Calculations on spinel S2Ti (start: HSE06) with G0W0 from HSE06 yield a least direct gap by G0W0 from HSE06 of 0.41 eV and an excess of the least direct gap over the band gap by G0W0 from HSE06 of 0.00 eV. With G0W0 from HSE06, we obtain for PbS2 in I4/mcm (start: HSE06) a least direct gap by G0W0 from HSE06 of 1.59 eV and an excess of the least direct gap over the band gap by G0W0 from HSE06 of 0.85 eV. With G0W0 from HSE06, we obtain for CSSc2 in R-3m (start: HSE06) a least direct gap by G0W0 from HSE06 of 1.30 eV and an excess of the least direct gap over the band gap by G0W0 from HSE06 of 0.79 eV. With G0W0 from HSE06, we obtain for CdIn4As4Se in R3m (start: HSE06) a least direct gap by G0W0 from HSE06 of 0.42 eV and an excess of the least direct gap over the band gap by G0W0 from HSE06 of 0.00 eV. With G0W0 from HSE06, we obtain for rhombohedral Sb2Se3 in R-3m (start: HSE06) a least direct gap by G0W0 from HSE06 of 0.42 eV and an excess of the least direct gap over the band gap by G0W0 from HSE06 of 0.00 eV. In experiments on Sb2Se3 (orthorhombic, Pnma), the smallest direct gap is 1.17 eV (298 K). Calculations on AgCdO4V in Pnma (start: HSE06) with G0W0 from HSE06 yield a least direct gap by G0W0 from HSE06 of 4.18 eV and an excess of the least direct gap over the band gap by G0W0 from HSE06 of 0.09 eV.